Sn₂TiWS₈ in C2/m by HSE06 -> volume per atom 22.5 Å3/atom
AuPtLa₂ in P4/mmm by PET-OMat-S (machine-learned potential) -> volume per atom 25.8 Å3/atom
PdNiFe₂ in C2/m by r²SCAN -> density of states within about 0.4 eV of the Fermi energy 0.614 states/eV per atom, spin polarization ratio near the Fermi energy -58.91 %, largest on-site spin moment 3.115 μB
Mo₆Nb₄TiZr in C2/m by PET-OMat-S (machine-learned potential) -> bulk modulus 188 GPa
Ag₄Cu₄Ge in I4/mmm by r²SCAN -> lattice parameter along the a axis 8.237 Å, cell length c 3.912 Å, density 9.487 g/cm3, average nearest-neighbor distance 2.617 Å
ScPdCdZn in F-43m by PBEsol -> lowest q = 0 optical phonon frequency ν_opt (minus sign if imaginary) 89.09 cm-1
AgCdI3 in C2/m by r2SCAN+D3(BJ) -> calculated lowest direct bandgap 2.189 eV
GaPSe₄ in P4̄2c, under 0.5 GPa pressure by r2SCAN+D3(BJ) (remark: without LO-TO splitting) -> ω_max(Γ) 449 cm-1